Computed values

A vacancy on the oxygen sublattice in double perovskite Ba₂TmNbO₆ was studied in r2SCAN with HSE06 band edges (remark: further charges may be stable), where its emission width at 300 K (hole capture at charge +1) equals 0.63 eV.

Within r2SCAN with HSE06 band edges, the tantalum self-interstitial in M-type HoTaO₄ is found to have an emission width at 300 K (hole capture at charge +3) of 0.58 eV.

Aluminum in an interstitial position in cubic Y₂O₃ in Ia3̄, cubic was studied in HSE06, where its emission width at 300 K (hole capture at charge +2) equals 0.64 eV.

Indium on the calcium site in CaInF₅ in C2/c, monoclinic was studied in r2SCAN with HSE06 band edges, where its emission width at 300 K (hole capture at charge -1) equals 0.81 eV.

Within r2SCAN with HSE06 band edges, germanium on the phosphorus site in CdAsP in I2₁2₁2₁, orthorhombic is found to have an emission width at 300 K (electron capture at charge 0) of 0.23 eV.

Within r2SCAN+rVV10 with HSE06 band edges, fluorine on the tellurium site in Zn₃BeTe₄ in I4̄2m, tetragonal is found to have an emission width at 300 K (hole capture at charge 0) of 0.53 eV.

Within r2SCAN with HSE06 band edges, magnesium on the aluminum site in Ca₄Al₂Si₂O₁₁ in C2, monoclinic (remark: further charges may be stable) is found to have an emission width at 300 K (electron capture at charge 0) of 0.77 eV.

Nitrogen on the oxygen site in spinel ZnIn₂O₄ was studied in r2SCAN with HSE06 band edges, where its emission width at 300 K (hole capture at charge -1) equals 0.47 eV.